First-principles data

In6IrO12 (R-3)
functional: r²SCAN
distance between the nearest iridium and oxygen atoms: 1.93 Å
distance between the nearest indium and oxygen atoms: 2.07 Å